formula; symmetry; method; εs
ZrCu2Sr2S5; C2/m, #12; r²SCAN; 25.5
SnHfO4; Cmmm, #65; r²SCAN; 16.4